DFT results

the study of adsorption in HSE06+D4 (starting from r2SCAN's structures) gives 2H delafossite AgAlO2 (10-10) (slab: large) a CO adsorption energy (HSE06+D4) of -0.52 eV. r2SCAN meta-GGA gives BaCd4Al12Se9S12 (No. 42) an atomic volume of 24.7 Å³/atom. r2SCAN+rVV10 gives Tl(OH)F2·H2O (010) (No. 8) a valence band maximum below the vacuum level of 7.62 eV. r2SCAN+D4 predicts that Nb2Sb3S4 (No. 6) has a formation energy from the elements of -0.82 eV per atom. r2SCAN meta-GGA gives the (100) face of barium bismuth oxide Ba2BiO (No. 140) (remark: on (100), N next to Ba, H to Ba and O) a r2SCAN activation energy for dissociation of adsorbed NH3 of 0.30 eV and a transition-state energy ETS for dissociative adsorption of NH3 (r²SCAN) of -0.32 eV. r2SCAN meta-GGA gives KTl3Zn2B4O10 (No. 1) a G of 10 GPa and an elastic modulus of 27 GPa. r2SCAN meta-GGA predicts that the (100) face of lithium tin selenide LiSn4Se8 (No. 12) has a surface energy γ of 0.25 J m-2. r2SCAN meta-GGA gives Ti3C2Sb2 (No. 166) a formation energy from the elements of -0.75 eV per atom. r2SCAN meta-GGA predicts that Ti3CuBi (P4/nmm) has a maximum magnetic moment on an individual atom of 0.95 Bohr magnetons, a magnetization of 0.00 T and a magnitude of the spin polarization at the Fermi level of 0.00 %. r2SCAN meta-GGA predicts that LaMoO4Cl (P21/c) has an atomic volume of 16.1 Å³/atom. r2SCAN+rVV10 gives the lanthanum tin oxide La2Sn2O7 (No. 227) an atomic volume of 13.9 Å³/atom. r2SCAN meta-GGA gives Zr4O5N2 (No. 38) a crystallographic density Dx of 5.00 g/cm3, a formation energy with respect to competing phases of 104 meV atom⁻¹ and an atomization energy per atom of 7.26 eV per atom. HSE06 hybrid DFT gives CuAlO(OH)2 (No. 4) a calculated energy band gap of 3.38 eV. r2SCAN meta-GGA predicts that Ti15Ga5Sn4 intermetallic (No. 140) has a maximum magnetic moment on an individual atom of 0.77 Bohr magnetons, a magnetization of 0.00 T and a magnitude of the spin polarization at the Fermi level of 0.00 %. RPBE gives Er3Ru2Ge2Si (010) (No. 63) (remark: on (010), nearest to Si) a RPBE dissociative adsorption energy of N2 (adjacent fragments) of -2.73 eV. r2SCAN meta-GGA predicts that the holmium copper aluminum silicide Ho3Cu3AlSi2 (No. 38) has a formation energy from the elements of -0.63 eV per atom.